Computed values

formula; system; theory; remark; result
α-cristobalite SiO2(101) surface with 4.9 single silanol groups/nm²; "reaction B-O-H* + InMe3 → B-O-InMe2* + CH4 (next cycle's ligand exchange; following O-H* + BCl3 → O-BCl2* + HCl and then O-BCl2* + H2O → O-BCl(OH)* + HCl and then O-BCl(OH)* + H2O → O-B(OH)2* + HCl; the grafted B is bonded to one O of the surface), in-plane supercell area of 1.63 nm²"; RPBE//r2SCAN+rVV10; r2SCAN+rVV10 missed its lab check on barriers; "E_a (from the adsorbed state) 0.64 eV; transition-state energy relative to the separated reactants 0.70 eV; overall E_a (max. rise from any state to a later state, incl. desorption) 0.70 eV"
mono-H-terminated Ge(100)-(2×1) (one H bonded to each dimer atom); "etch step (*Ge)GeF3 + F(g) → *Ge• + GeF4(g) (F• breaking the last Ge-Ge back bond; once the site has reacted with 2 HF), surface area of 1.28 nm² per cell"; RPBE//r2SCAN+rVV10; "r2SCAN+rVV10 missed its lab check on barriers; a barrierless path may exist; its electronic state is in doubt; semilocal DFT tends to lower or remove radicals' barriers"; "activation energy from the initial state 0.31 eV; transition-state energy relative to the separated reactants -2.73 eV; reverse activation energy from the adsorbed products 0.29 eV; overall activation barrier including product desorption (maximum energy increase from any state to a subsequent one) 0.31 eV"
Si(100)-(2×1), with one H on each dimer atom; reaction Si-H* + Ta(NMe2)5 → Si-NMe2* + TaH(NMe2)4 (ligand's swap with surface hydrogen), 1.18 nm² cell; RPBE//r2SCAN+rVV10; not checked against measurements; "E_a (from the adsorbed state) 1.84 eV; transition-state energy relative to the separated reactants 2.46 eV; reverse activation energy relative to the adsorbed products 0.07 eV; overall E_a (max. rise from any state to a later state, incl. desorption) 2.46 eV"